{"formula": "Zr2Cu2GeSiP2", "sg": "P-4m2", "xc": "r2SCAN", "optical reflectivity R at 450 nm [%]": 46, "optical reflectivity R at 550 nm [%]": 48, "optical reflectivity R at 633 nm [%]": 49, "optical reflectivity R at 650 nm [%]": 49}
{"formula": "Gd4Mo4O11", "sg": "Pbam", "xc": "r²SCAN+U", "magnetic moment per atom [Bohr magnetons per atom]": 0.00}